{"formula": "clean Co(0001) surface", "case": "surface Co atom (bonded to 9 Co, and to O of the adsorbate; 0.1 Å above the adsorbate-free surface's top heavy atom; one of 3 alike) beside the adsorbed product of the step MoO2Cl2 → MoO2Cl* + Cl*, at a coverage of 1.19/nm²", "xc": "r2SCAN ΔSCF on r2SCAN+rVV10 geometries", "remark": "its lab check passed, but had no case like this; its calibration, in a metal, may not carry over; the product may have lower forms; about the mean of a spin-split line", "core-level Co 2p3/2 binding energy (from the Fermi level, calibrated to one measured line) [eV]": 778.32}